DFT results

Formula; Symmetry; Functional; Lattice constant a [Å]; Lattice constant b [Å]; Lattice constant c [Å]; Density [g/cm³]; Mean distance to the nearest neighbour [Å]; Β of the conventional cell [°]
MnCdTe2; Cm, no. 8; PBEsol; 7.699; 4.513; 7.738; 5.531; 2.704; 109.4